Computed values

HfMn6Sn6 (space group P6/mmm, No. 191), isolated Se solute atom
functional: DFT (r2SCAN)
remark: it replaces Sn; with a chemical potential of 0.0 eV for the replaced atom
E_sol relative to the pure solute element: -0.78 eV

ZrTiN2 (space group P4/mmm), dilute B solute on N's site
functional: DFT (r2SCAN)
remark: with a chemical potential of -2.92 eV for the replaced atom
E_sol relative to the pure solute element: -0.76 eV

Co2Ta9S6 (space group P-62m), dilute Ga solute
functional: DFT (r2SCAN)
remark: it replaces Co; with a chemical potential of -0.43 eV for the replaced atom
E_sol relative to the pure solute element: -0.31 eV

V2AlC MAX phase, isolated La solute atom
functional: DFT (r2SCAN)
remark: it replaces Al; with a chemical potential of -0.67 eV for the replaced atom
E_sol relative to the pure solute element: 2.97 eV

kagome Fe3Sn2 (space group R-3m, No. 166), isolated Bi solute atom
functional: DFT (r2SCAN)
remark: it replaces Sn; with a chemical potential of 0.0 eV for the replaced atom
E_sol relative to the pure solute element: 0.65 eV

fcc Ag, isolated In solute atom
functional: DFT (r2SCAN)
remark: it replaces Ag
E_sol relative to the pure solute element: -0.24 eV
solution energy at the solubility limit: 0.01 eV
ΔV: 4.2 Å³ per solute atom
E_bind of the solute with its most strongly bound neighboring vacancy: 0.09 eV

Hf3Al3N (space group Fd-3m), dilute Si solute
functional: DFT (r2SCAN)
remark: it replaces Al; with a chemical potential of -0.55 eV for the replaced atom
E_sol relative to the pure solute element: -0.54 eV

Ti4Ni2O (space group Fd-3m), dilute Cu solute
functional: DFT (r2SCAN)
remark: it replaces Ni; with a chemical potential of -0.94 eV for the replaced atom
E_sol relative to the pure solute element: -0.37 eV

Mo2C (space group Pbcn), dilute Se solute
functional: DFT (r2SCAN)
remark: it replaces C; with a chemical potential of -0.4 eV for the replaced atom
E_sol relative to the pure solute element: 3.61 eV

TiCoSi (space group Pnma, No. 62), isolated Fe solute atom
functional: DFT (r2SCAN)
remark: it replaces Co; with a chemical potential of -0.7 eV for the replaced atom
E_sol relative to the pure solute element: -0.09 eV

Ta4N5 (space group I4/m, No. 87), dilute oxygen substituting for nitrogen
functional: DFT (r2SCAN)
remark: with a chemical potential of -1.02 eV for the replaced atom
E_sol relative to the pure solute element: -2.51 eV

Ta4AlC3 MAX phase, isolated As solute atom
functional: DFT (r2SCAN)
remark: it replaces Al; with a chemical potential of -0.16 eV for the replaced atom
E_sol relative to the pure solute element: 0.94 eV